DFT results

LDA predicts that hafnium phosphide (space group Fm-3m) has a density of electronic states g(E) within roughly 0.2 eV on either side of the Fermi level of 0.416 states/eV per atom and a Fermi velocity averaged over the Fermi surface of 8.817 10⁵ m/s. LDA predicts that intermetallic CoFe (space group Cmmm) has a density of electronic states g(E) within roughly 0.2 eV on either side of the Fermi level of 1.114 states/eV per atom, a Fermi velocity averaged over the Fermi surface of 3.179 10⁵ m/s, a DOS spin polarization near E_F of -54.00 % and a maximum spin magnetic moment on a single atom of 2.445 μB. In the lab, CoFe (Pm-3m) shows an ordered moment of 2.9 μB (for Fe).